DFT results

Task: estimate the r2SCAN+rVV10 result for Fm-3m TaC(100) on I41/amd Mo2N(001).
Answer: work of separation 4.04 J/m², shortest distance across 2.15 Å and contact potential -0.0615 eV

Q: What does DD-r2SCANH with spin-orbit coupling give for CsLaCdSe3 [Cmcm]?
A: The theoretical band gap is 3.60 eV.

Q: What does r2SCAN+rVV10 with HSE06 band edges give for a W0.5Mo0.5Se2/WTe2 heterobilayer (remark: this method failed a lab check: barrier for holes)?
A: The hole barrier from the lower sheet into the upper is 0.699 eV.

Q: What does r2SCAN+rVV10 with HSE06 band edges give for P63/mmc Nb2AlC(0001) on Fm-3m Cs2PbCl6(111) (remark: this method failed a lab check: a barrier's change between two metals on one substrate)?
A: The electron barrier is -0.467 eV and the hole barrier is 2.89 eV.